Relaxed structures from a DFT study of Zr on Si's site next to interstitial Cu in SiO2 (P3221)

They can include metastable forms, forms that only their symmetry keeps from distorting, and reference structures, such as a clean host or a free molecule. Many lattices were held, and may come from another functional. Learned potentials proposed many of the starting structures, and made any amorphous part.

A supercell with the defect (1 Cu, 96 O, 47 Si and 1 Zr atoms, net moment 1 μB), relaxed in HSE06:
145
Lattice="-12.2981 4.2602 0 -2.4596 -12.7805 0 7.3788 4.2602 10.8321" pbc="T T T"
Si -5.968 -10.582 0.014
Si -8.512 -6.243 0.009
Si -3.641 -6.201 0.012
Si -11.03 -2.062 0.004
Si -6.084 -1.988 0.009
Si -13.515 -5.991 0.115
Si -8.619 2.105 0.157
O -11.983 -5.874 0.619
O -9.557 -1.84 0.611
O -4.617 -1.769 0.632
O -7.091 2.388 0.616
O -4.556 -10.299 0.711
O -2.193 -5.993 0.684
O -7.096 -5.944 0.694
O -11.944 2.333 0.654
O -9.571 -6.754 1.107
O -2.156 -2.564 1.092
O -4.591 1.698 1.095
O -4.647 -6.746 1.152
O -12.034 -2.493 1.192
O -7.079 -2.497 1.171
O -9.498 1.438 1.341
O -2.073 -10.752 1.39
Si -6.044 1.919 1.749
Si -11.018 -6.463 1.773
Si -6.079 -6.478 1.836
Si -1.197 -6.532 1.835
Si -8.548 -2.271 1.789
Si -3.585 -2.266 1.772
Si -3.583 -10.709 1.926
Si -10.966 1.88 1.862
O -6.612 -7.868 2.447
O -11.573 -7.828 2.405
O -6.575 0.55 2.401
O -1.723 -7.921 2.461
O -9.025 -3.653 2.459
O 0.733 -3.702 2.546
O -4.121 -3.608 2.48
O -1.572 0.64 2.493
O 1.42 -1.175 2.936
O -8.534 -1.123 2.92
O -3.463 -1.115 2.894
O -5.964 3.052 2.885
O -1.126 -5.459 3.04
O -10.91 -5.377 2.962
O -5.986 -5.363 2.993
O -3.661 -9.602 3.097
Si -7.588 0.019 3.541
Si -7.557 -8.559 3.559
Si -9.95 -4.271 3.623
Si -5.051 -4.224 3.648
Si -2.557 0.005 3.603
Si -9.991 4.273 3.569
Si -2.624 -8.506 3.669
Si -0.197 -4.32 3.693
O -8.6 -7.477 4.143
O -3.508 1.14 4.234
O -8.49 1.201 4.158
O -3.492 -7.337 4.333
O -1.122 -3.165 4.32
O -10.85 -3.129 4.311
O -5.976 -3.08 4.305
O 1.349 1.101 4.271
O -9.012 -4.943 4.748
O -6.704 -0.577 4.733
O -4.179 3.618 4.74
O -9 3.694 4.709
O -1.657 -9.16 4.783
O -4.113 -4.866 4.788
O -1.628 -0.622 4.757
O 0.743 -4.925 4.858
Si -8.559 -6.376 5.322
Si -8.502 2.301 5.338
Si -1.152 -1.999 5.43
Si -6.058 -1.885 5.392
Si 1.292 2.227 5.425
Si -3.626 2.255 5.397
Si 1.327 -6.288 5.48
Si -3.61 -6.221 5.483
O -7.049 -6.291 5.856
O -4.578 -1.424 5.866
O -7.042 2.481 5.987
O 0.303 -1.781 6.081
O -2.181 2.534 6.055
O 2.743 2.468 6.081
O -2.163 -5.957 6.16
O -9.542 -1.737 6.158
O 2.8 -2.431 6.517
O -7.079 5.957 6.52
O -4.615 -6.77 6.622
O 0.301 -6.83 6.608
O -2.191 -2.424 6.58
O -7.02 -2.342 6.612
O -4.621 1.728 6.557
O 0.267 1.742 6.573
Si -3.713 -2.135 7.041
Si -6.153 -6.738 7.122
Si 1.37 -2.214 7.203
Si -6.088 1.956 7.181
Si -1.188 2.008 7.212
Si 3.796 1.994 7.207
Si -1.132 -6.519 7.26
O -4.502 -3.485 7.338
Si -8.473 -2.19 7.285
O -4.15 4.608 7.713
O -6.634 0.585 7.827
O -1.754 0.639 7.841
O -8.902 -3.622 7.889
O 0.944 -3.62 7.876
O 3.282 0.643 7.91
O -1.702 -7.843 7.953
O -6.351 -5.691 8.308
O -3.625 -1.154 8.332
O 3.948 3.143 8.326
O -0.938 -5.363 8.404
O 1.411 -1.109 8.375
O -6.067 3.027 8.388
O -1.084 3.116 8.378
O 3.832 -5.363 8.484
Si 2.453 -8.549 9.013
Si 0.077 -4.265 9.045
Zr -5.271 -4.24 9.009
Si -2.668 -0.037 8.985
Si 2.314 0.045 9.048
Si -5.069 4.15 8.966
Si -7.557 0.099 9.063
Si -0.196 4.263 9.068
Cu -2.667 -4.243 9.156
O 3.783 -2.978 9.603
O 1.346 1.181 9.649
O -5.96 5.327 9.608
O 1.516 -7.421 9.681
O -0.92 -3.175 9.734
O -3.607 1.047 9.71
O -1.181 5.359 9.717
O -6.303 -2.792 9.77
O -1.67 -0.684 10.08
O -4.136 3.565 10.145
O 0.963 -4.916 10.194
O 5.824 3.567 10.165
O 0.753 3.656 10.223
O 3.205 -0.538 10.261
O -6.655 -0.322 10.343
O -4.43 -5.045 10.64
Si 6.286 2.157 10.798
